Calculated properties

Task: estimate the r2SCAN result for an O atom (bonded to 2 In and 2 Zn; 3.59 Å from the defect) at an O vacancy (charge +2; the missing O was bonded to 3 In and 1 Zn; nearest metals In at 2.3 Å, In at 2.5 Å, In at 2.6 Å, In at 2.8 Å and Zn at 2.9 Å) in In-Zn-O in the amorphous phase (In:Zn at. ratio 2:1) (remark: such values missed their lab check; a learned potential made the glass; includes a lasting rearrangement of the glass).
Answer: quadrupole coupling C_Q of ¹⁷O -2.73 MHz and field-gradient asymmetry η 0.54

Q: What does PBE0-D3(BJ)//ωB97X-D3(BJ) give for the gas-phase abstraction Ti(N(CH3)2)3Cp + CH3 → Ti(CH3NCH2)(N(CH3)2)2Cp + CH4 (remark: the same calculation in ωB97M-V missed its lab check on activation energies)?
A: The activation enthalpy at 298 K (from separated reactants, doublet path) is 10.5 kJ/mol.

Q: What does optB86b-vdW on r2SCAN geometries give for indium impurity atoms dissolved in CoSi2 (Fm-3m) (element-rich limits at μ_i = μ_i(pure element) or where a vacancy formation energy reaches zero, other compounds neglected) (remark: the same calculation in r2SCAN missed its lab check; may not be converged with the cell's size; this route is in doubt)?
A: The equilibrium activation energy of diffusion by Si vacancies, from its most stable site (Co-rich) is 2.53 eV and the equilibrium activation energy of diffusion by Si vacancies, from its most stable site (Si-rich) is 3.20 eV.

Q: What does PBEsol on r2SCAN+rVV10 geometries give for perovskite (BaTiO3)_8 containing 4 Ba-site La and 4 Ti-site Al (one SQS supercell, zero stress, Cc symmetry, a_pc ≤ b_pc ≤ c_pc) (remark: not checked against measurements)?
A: The mean Born effective charge of Ti along a is 6.19 e, the mean Born effective charge of Ti along b is 6.19 e, the mean Born effective charge of Ti along c is 6.21 e, the mean Born effective charge of Al along a is 3.46 e, the mean Born effective charge of Al along b is 3.46 e and the mean Born effective charge of Al along c is 3.43 e.

Q: What does r2SCAN+rVV10//rev-vdW-DF2 give for dissociation of adsorbed Si3H8 into adsorbed SiH3SiHSiH3 and adsorbed H on Ni-terminated δ-Ni2Si(100), axes ordered b < a < c, at a CO precoverage of 5.7 nm⁻² (periodic surface cell of 1.05 square nanometres) (remark: the same calculation in rev-vdW-DF2 missed its lab check on clean surfaces' barriers; the layer rearranges into a higher form than its reference, and a lower one may exist; it may split as it lands)?
A: The activation barrier from the adsorbed reactant is 0.47 eV.

Q: What does HSE06 give for a N atom occupying an O lattice site paired with a H interstitial in bixbyite Y2O3 (charge -1, spin 1/2, about C1 symmetry, nucleus: O with 4 Y at 2.21 to 2.28 Å, 4.42 Å from the atom with the most spin) (remark: this charge is never the stable one)?
A: The net p spin on the atom (in its PAW sphere) is 0.013 electrons.

Q: What does optB88-vdW//rev-vdW-DF2 give for AlI3 on Al-terminated Al3Ti(110) with 10.0 Cl atoms per nm² preadsorbed (periodic surface cell of 1.4 square nanometres) (remark: the same calculation in rev-vdW-DF2 missed its lab check on clean surfaces; the surface itself rearranges; an adsorbed state may be short-lived; it may split as it lands; the layer has a lower arrangement that the search missed; may include a further rebuilding of the surface; it binds differently on the clean surface)?
A: The change in adsorption energy from the clean surface (positive if weaker) is 1.30 eV.

Task: estimate the r2SCAN+rVV10 result for a free-standing (110) film of 10 cation layers cut from zinc blende (F-43m) ZnO (2×2 slab supercell, top and bottom each binding 6 H2O per 58 Å² cell, (hkl) in the 4.5 × 4.5 × 4.5 Å setting) (remark: not checked against measurements).
Answer: change from the bulk in the spacing between cation layers 1 and 2 (counted from the surface, mean of both faces) 15.8 %, change from the bulk in the spacing between cation layers 2 and 3 (counted from the surface, mean of both faces) -5.8 %, change from the bulk in the spacing between cation layers 3 and 4 (counted from the surface, mean of both faces) 2.7 %, change from the bulk in the spacing between cation layers 4 and 5 (counted from the surface, mean of both faces) -1.7 % and change from the bulk in the spacing between cation layers 5 and 6 (counted from the surface, mean of both faces) 1.3 %